## SnWO5 (I4mm)
r²SCAN+rVV10 results
conduction-band effective mass: 1.34 m0

## tetragonal Sr2CaHf2O7 (I4mm), in the unit cell of Sr2CaTi2O7
DFT-PBE results
conduction-band effective mass: 0.46 m0

## cubic titania (TiO2) (Fm-3m), in the unit cell of ZrO2
revPBE results
conduction-band effective mass: 0.97 m0
expt.: unstrained TiO2 (anatase, I41/amd): electron mass = 1 m_e (approximate)

## PtPdSe2S2 (P21)
DFT-r2SCAN results
remark: doubtful: the gap is so narrow that the bands may be inverted
conduction-band effective mass: 0.52 m0

## cubic K2SnBr6 (Fm-3m), +0.8% biaxial strain in the (001) plane
DFT-r2SCAN results
conduction-band effective mass: 0.35 m0

## rhombohedral ScGaO3 (R32)
DFT (LDA) results
conduction-band effective mass: 0.49 m0

## trigonal carborundum (SiC) (P3m1), +1% [0001] uniaxial strain
RPBE results
conduction-band effective mass: 0.36 m0
expt.: unstrained SiC (α, P63mc): electron mass = 0.6 m_e (averaged effective mass)

## baddeleyite-type NbNO
DFT-PBEsol results
conduction-band effective mass: 0.95 m0

## trigonal InScAl2N4 (P3m1)
DFT-r2SCAN results
conduction-band effective mass: 0.30 m0

## monoclinic Ta3SbO10 (Pm), +2.25% [010] uniaxial strain, lateral dimensions fixed
DFT-PBE results
conduction-band effective mass: 0.64 m0

## rhombohedral ScInO3 (R32)
revPBE results
conduction-band effective mass: 0.36 m0

## KRbBi2F8 (P2/m)
WC results
remark: doubtful
conduction-band effective mass: 1.26 m0

## cubic lead zirconium oxide
DFT-r2SCAN results
conduction-band effective mass: 0.29 m0

## Sc2In3AlN6 (Cm), -3.6% biaxial strain in the (001) plane, other dimensions held
DFT-PBE results
conduction-band effective mass: 0.23 m0

## Hf3Zr2S10 (C2/m), -1% uniaxial strain along [010]
PBE+D3(BJ) results
conduction-band effective mass: 0.53 m0

## Hf3S4Se2, sheet, +0.75% biaxial strain in its plane
DFT-PBE results
remark: doubtful
conduction-band effective mass: 0.42 m0

## Na2Pb2Cl3I3 (P-4m2), at 0.5 GPa
DFT (LDA) results
conduction-band effective mass: 0.35 m0

## orthorhombic Sc7AlN8 (Fmm2)
DFT-PBEsol results
conduction-band effective mass: 0.40 m0

## rhombohedral Y2ZnO4 (R3m), -4.5% equibiaxial strain in (11-20)
revPBE results
conduction-band effective mass: 0.43 m0

## HfSnO4 (Cmmm), +1.6% biaxial strain in the (100) plane
GLLB-SC results
conduction-band effective mass: 0.36 m0

## orthorhombic Al2AsPO8 (P222)
DFT (LDA) results
conduction-band effective mass: 0.69 m0

## spinel CdY2Se4, under +0.75% shear between [110] and [001]
DFT-PBEsol results
conduction-band effective mass: 0.14 m0

## trigonal In5AlP5As (P3m1)
PBE+D4 results
conduction-band effective mass: 0.06 m0

## monoclinic CsLiMn3O6 (C2)
PBE+U results
conduction-band effective mass: 1.71 m0

## rhombohedral CdGa2PbO6 (R-3), at a pressure of 3 GPa
GLLB-SC results
conduction-band effective mass: 0.31 m0

## monoclinic ZnSnSi2O7 (C2)
DFT-r2SCAN results
conduction-band effective mass: 0.40 m0

## monoclinic ZrSn2PtS8 (C2/m)
DFT-r2SCAN results
conduction-band effective mass: 0.42 m0

## orthorhombic SrCaC2O6 (Pmc21), +1.5% equibiaxial strain in (001)
DFT (LDA) results
conduction-band effective mass: 1.17 m0

## tetragonal KNa2AuO2 (I4mm)
DFT-PBEsol results
remark: doubtful
conduction-band effective mass: 1.02 m0

## rhombohedral Al3Ga2PAs4 (R3m)
DFT-PBEsol results
conduction-band effective mass: 0.34 m0

## fluorite-type SrCl2 (Fm-3m), +2% biaxial strain in the (001) plane
DFT-PBE results
conduction-band effective mass: 0.39 m0

## tetragonal Sr2ZrTiO6 (P4mm)
DFT (LDA) results
remark: doubtful
conduction-band effective mass: 0.69 m0